First-principles data

compound & system & functional & remark & ¹¹⁵In C_Q [MHz] \\
\hline
low-density amorphous structure of InGaZnO$_4$ at 4.75 grams per cubic centimetre & In atom (bonded to 6 O; 2.82 Å from the defect) at interstitial H (charge -1; as a hydroxyl; nearest metals In at 2.7 Å, In at 2.8 Å, In at 2.8 Å, Ga at 2.8 Å and Ga at 2.9 Å) & LAK on r2SCAN geometries & such values missed their lab check, which had only other elements; a learned potential made the glass; it may ionize in a larger cell; metals trap two of the electrons, and in HSE06 such forms are almost never as stable as charge +1; includes a lasting rearrangement of the glass & 190 \\